r2SCAN+rVV10 gives orthorhombic HgClO₄H (Pbcm) a mean Bader basin volume (Hg) of 19.7 Å³, a mean Bader basin volume (H) of 1.6 Å³, a mean Bader basin volume (Cl) of 11.5 Å³ and a mean Bader basin volume (O) of 15.2 Å³.